H-doped Σ3 (112)[1-10] symmetric tilt grain boundary of fcc Cu, one solute atom per 0.63 nm² by RPBE (remark: the same calculation in r2SCAN missed its lab check) => minimum segregation energy over all sites, relative to an interstitial site in bulk Cu (negative if bound) -0.05 eV